Crystal; Space group; System; Functional; Remark; Result
RuNi2Cu; R3m; (11-20) surface, 5.1 Å film; r2SCAN meta-GGA; -; "D(E) averaged from about 0.2 eV below to about 0.2 eV above E_F 0.954 states/eV per atom; spin polarisation near the Fermi level -25.22 %; largest atomic spin magnetic moment 1.435 μ_B"
Sr2Cu2CoO2S2(100); I4/mmm; 3.8 Å film; HSE12; doubtful: it includes the strain energy of another functional's geometry; surface energy γ 0.65 J/m^2
RbAuC2(110); P4/mmm; 6.3 Å film; HSE12+SOC; -; E_vac − E_CBM 2.09 eV
SrLa2P; Cm; neutral vacant phosphorus site (Vac_P), 36-atom cell; r2SCAN meta-GGA; -; "mean radial displacement of the defect's first coordination shell (positive outward) -0.031 angstrom; maximum atomic displacement in the host lattice 0.067 angstrom"
Cu3SbSe4; I-42m; silicon dopant on a copper site (Si_Cu) (site 2 of 2), 1 in 24; WC; -; D(E) averaged from about 0.4 eV below to about 0.4 eV above E_F 0.407 states/eV per atom
Ta3Ti3In2; I4mm; -; SG4; -; "D(E) averaged from about 0.4 eV below to about 0.4 eV above E_F 1.029 states/eV per atom; Ti3In–Ta3In mixing energy (P4/mmm endmembers as reference) 79.85 meV/atom"
CsSnSb; C2/m; (110) surface, 8.4 Å film; WC; -; E_vac − E_CBM 3.05 eV
K2LiAgTiS4; P1; -; DFT-LDA; -; K2Ag2TiS4–K2Li2TiS4 mixing energy (P1 endmembers as reference) 2.403 meV/atom